Computed values

r2SCAN+rVV10 predicts that C12H10F13IN2S in P-1 has a nearest neighbours (H–N) of 1.04 Å, a nearest neighbours (C–H) of 1.08 Å, a nearest neighbours (C–F) of 1.33 Å, a nearest neighbours (C–N) of 1.34 Å, a nearest neighbours (C–S) of 1.72 Å and a nearest neighbours (H–I) of 2.39 Å.

r2SCAN gives Au₂CaSr in Amm2 a wavelength (dip in reflectance) of 510 nm and a reflectance (dip in reflectance) of 35 %.

r2SCAN+rVV10 shifted to the HSE06 gap predicts that OsO2F3 in Pc has a calculated onset above band gap of 0.00 eV, an onset of direct absorption at 10 per μm of 2.39 eV, a direct absorption at 589 nm of 0.00 per μm and an efficiency of an ideal solar cell 0.5 μm thick by direct absorption of 12.8 %.

r2SCAN+U predicts that Mn₃LaRa₄O₁₂ in R-3m has a formation energy of -2.6 eV per atom.